First-principles data

r2SCAN gives C54 RuAl2 (-1% biaxial strain in the (001) plane) a distance from Ru to its farthest first-shell neighbor of 2.690 angstrom and a strain along the (001) plane normal of 0.486 %.